{"formula": "WVO5", "sg": "P-1, No. 2", "xc": "r2SCAN+U, with HSE06's ε∞", "zero-frequency birefringence": 1.29}